Computed values

Q: What does GGA-PBEsol give for ordered Ta0.5Nb0.5V8N9 in P-6m2 (remark: metallic, and in good metals electrons carry most of the heat)?
A: The Debye sound velocity is 6.70 km s⁻¹, the maximum sound velocity over all directions is 11.36 km s⁻¹, the slowest speed of sound in any crystal direction is 5.54 km s⁻¹, the acoustic impedance Z (polycrystal) is 71.6 MRayl and the minimum lattice thermal conductivity at 300 K (Cahill model) is 1.78 W m⁻¹ K⁻¹.

Q: What does r²SCAN give for bismuth vanadate (BiVO4) in I4_1/acd?
A: The Debye sound velocity is 2.34 km s⁻¹, the maximum sound velocity over all directions is 5.00 km s⁻¹, the slowest speed of sound in any crystal direction is 1.31 km s⁻¹, the acoustic impedance Z (polycrystal) is 26.9 MRayl and the minimum lattice thermal conductivity at 300 K (Cahill model) is 0.76 W m⁻¹ K⁻¹.

Q: What does r²SCAN+rVV10 give for gadolinium monoxide (GdO) in P3m1?
A: The Debye sound velocity is 2.42 km s⁻¹, the maximum sound velocity over all directions is 4.54 km s⁻¹, the slowest speed of sound in any crystal direction is 1.88 km s⁻¹, the acoustic impedance Z (polycrystal) is 35.4 MRayl and the minimum lattice thermal conductivity at 300 K (Cahill model) is 0.67 W m⁻¹ K⁻¹.

Q: What does r²SCAN give for KTlLa4O4Te3 in Cmmm?
A: The Debye sound velocity is 1.80 km s⁻¹, the maximum sound velocity over all directions is 4.28 km s⁻¹, the slowest speed of sound in any crystal direction is 0.93 km s⁻¹, the acoustic impedance Z (polycrystal) is 20.7 MRayl and the minimum lattice thermal conductivity at 300 K (Cahill model) is 0.43 W m⁻¹ K⁻¹.

Q: What does r²SCAN give for ordered CaHf0.25Ti0.75O3 in P2_1/c?
A: The Debye sound velocity is 5.24 km s⁻¹, the maximum sound velocity over all directions is 8.37 km s⁻¹, the slowest speed of sound in any crystal direction is 4.37 km s⁻¹, the acoustic impedance Z (polycrystal) is 39.9 MRayl and the minimum lattice thermal conductivity at 300 K (Cahill model) is 1.43 W m⁻¹ K⁻¹.

Q: What does r²SCAN+rVV10 give for MoAs23Te12Se24 in P1?
A: The Debye sound velocity is 1.93 km s⁻¹, the maximum sound velocity over all directions is 4.30 km s⁻¹, the slowest speed of sound in any crystal direction is 1.38 km s⁻¹, the acoustic impedance Z (polycrystal) is 17.0 MRayl and the minimum lattice thermal conductivity at 300 K (Cahill model) is 0.41 W m⁻¹ K⁻¹.